Computed values

- hexagonal RuSrO3 [P6_3/mmc]: SevenNet-l3i5 (machine-learned potential) lowest optical phonon at the zone centre (negative if imaginary) -151.6 cm⁻¹